r2SCAN+rVV10 run on bare Ru(0001), RuO4 adsorbed on a full inhibitor layer of octylphosphonic acid (bound by OctPO3H2 → PC8H18O3* + ½ H2; 5.7 per nm²), 1.57 nm² cell (remark: not checked against measurements; includes a rearrangement of the surface) finished: molecular adsorption energy (negative if bound) = -0.94 eV
r2SCAN+rVV10 run on clean W(110), tetrakis(dimethylamido)hafnium adsorbed on a full inhibitor layer of (3-aminopropyl)triethoxysilane (bound by APTES → SiC7H18NO2* + C2H5O*; 1.3 per nm²), 1.48 nm² cell (remark: not checked against measurements; the reference layer relaxed to a lower form) finished: molecular adsorption energy (negative if bound) = -0.71 eV
HSE06-D3(BJ)//r2SCAN+rVV10 run on amorphous HfO2 with 6.7 OH/nm², HfCl4 adsorbed on a full inhibitor layer of methanethiol (bound by MeSH + OH* → CH3S* + H2O; 3.3 per nm²), 1.19 nm² cell (remark: not checked against measurements; includes a rearrangement of the surface; one patch of a glass that a learned potential made) finished: molecular adsorption energy (negative if bound) = -1.78 eV
optB88-vdW//r2SCAN+rVV10 run on clean Co(0001), tricarbonyl(trimethylenemethane)ruthenium adsorbed on a full inhibitor layer of trimethoxy(propyl)silane (bound by Si(nPr)(OMe)3 → SiC6H15O3* + ½ H2; 1.4 per nm²), 1.47 nm² cell (remark: not checked against measurements; it binds more strongly between the inhibitors) finished: molecular adsorption energy (negative if bound) = -0.67 eV
rev-vdW-DF2//r2SCAN+rVV10 run on amorphous SiO2 with 4.1 OH/nm², HfCl4 adsorbed on a full inhibitor layer of (dimethylamino)dimethyl(3,3,3-trifluoropropyl)silane (bound by SiMe2(C2H4CF3)(NMe2) + H* → SiC5H10F3* + C2H7N; 2.1 per nm²), 1.45 nm² cell (remark: not checked against measurements; one patch of a glass that a learned potential made; the slab has a lower form) finished: molecular adsorption energy (negative if bound) = -0.41 eV
r2SCAN+rVV10 run on amorphous Al2O3 with 7.2 OH/nm², H2 adsorbed on a full inhibitor layer of butyltrihydroxysilane (bound by Si(nBu)(OH)3 + OH* → SiC4H11O3* + H2O; 3.6 per nm²), 1.11 nm² cell (remark: this method missed its lab check on layers' densities and losses; one patch of a glass that a learned potential made; the slab has a lower form) finished: molecular adsorption energy (negative if bound) = -0.01 eV
optB88-vdW//r2SCAN+rVV10 run on clean (100) surface of TiN, tricarbonyl(trimethylenemethane)ruthenium adsorbed on a full inhibitor layer of pentanenitrile (bound by BuCN → C5H8N* + ½ H2; 2.8 per nm²), 1.78 nm² cell (remark: not checked against measurements; its electronic state is in doubt) finished: molecular adsorption energy (negative if bound) = -1.00 eV
optB88-vdW//r2SCAN+rVV10 run on a-Si3N4 surface bearing 4.3 NH2 groups and 4.3 NH groups per nm², tricarbonyl(trimethylenemethane)ruthenium adsorbed on a full inhibitor layer of pinacolborane (bound by HBpin + H* → BC6H12O2* + H2; 1.7 per nm²), 1.16 nm² cell (remark: not checked against measurements; one patch of a glass that a learned potential made; the slab has a lower form) finished: molecular adsorption energy (negative if bound) = -0.76 eV
r2SCAN+rVV10 run on clean Cu(111), bis(ethylcyclopentadienyl)ruthenium adsorbed on a full inhibitor layer of butyl(dimethylamino)dimethylsilane (bound by SiMe2(nBu)(NMe2) → SiC8H20N* + ½ H2; 1.3 per nm²), less one molecule per cell,, 1.48 nm² cell (remark: not checked against measurements) finished: molecular adsorption energy (negative if bound) = -1.12 eV
optB88-vdW//r2SCAN+rVV10 run on (0001)-oriented 4H-SiC whose topmost Si atoms each carry one chemisorbed H, tricarbonyl(trimethylenemethane)ruthenium adsorbed, 0.98 nm² cell (remark: not checked against measurements; on the hexagonally stacked one of this polytype's two terraces) finished: molecular adsorption energy (negative if bound) = -0.46 eV
r2SCAN+rVV10 run on OH-covered wurtzite CoO(0001) (5.7 bridging OH/nm²) as a model for the native oxide on Co, H2 adsorbed on a full inhibitor layer of bis(dimethylamino)dimethylsilane (bound by SiMe2(NMe2)2 + H* → SiC4H12N* + C2H7N; 2.8 per nm²), 1.40 nm² cell (remark: this method missed its lab check on layers' densities and losses) finished: molecular adsorption energy (negative if bound) = -0.05 eV